{"formula": "beta-antimony(III,V) oxide (001) surface", "sg": "C2/c", "case": "t_film = 9.1 Å", "xc": "GAM", "work function Φ [eV]": 5.15}
{"formula": "TaIrSi", "sg": "Pnma", "xc": "HSE06 hybrid DFT", "average DOS within approximately ±0.4 eV of the Fermi level [states/eV per atom]": 0.173}
{"formula": "Ge14SiSn", "sg": "R3m", "case": "neutral H at an interstitial site, periodic cell with 48 atoms", "xc": "r2SCAN meta-GGA", "remark": "doubtful", "total spin magnetic moment of the cell [Bohr magnetons]": 0.491, "maximum local spin moment [Bohr magnetons]": 0.021}
{"formula": "NiPd5 (101) surface", "sg": "P4/mmm", "case": "t_film = 7.9 Å", "xc": "WC", "net spin moment [μB/atom]": 0.33}
{"formula": "Ge3Pd2", "sg": "Pnma", "xc": "SevenNet-0 (machine-learned potential)", "remark": "doubtful: it relaxed to a cell whose proportions differ from the given one's by over 8%", "Hill shear modulus [GPa]": 19.90, "E_VRH [GPa]": 55.80, "VRH Poisson's ratio": 0.402}
{"formula": "As2NiTb2", "sg": "P63/mmc", "case": "Ag dopant on a Ni site, 1 out of 6", "xc": "r2SCAN meta-GGA", "average DOS within approximately ±0.4 eV of the Fermi level [states/eV per atom]": 0.891, "degree of spin polarisation around EF [%]": -64.86, "total spin magnetic moment of the cell [Bohr magnetons]": 72.81, "maximum local spin moment [Bohr magnetons]": 5.995}
{"formula": "CaFeIrP2 (100) surface", "sg": "I-4m2", "case": "t_film = 7.8 Å", "xc": "DFT (PBEsol)", "remark": "doubtful: the cells may differ in a second way, such as a distortion that only some of them made, so their differences needn't come from the stated change", "work function Φ [eV]": 4.16}
{"formula": "Pd4PtTa2 (100) surface", "sg": "C2/m", "case": "t_film = 8.9 Å", "xc": "DFT (PBEsol)", "average DOS within approximately ±0.2 eV of the Fermi level [states/eV per atom]": 0.650}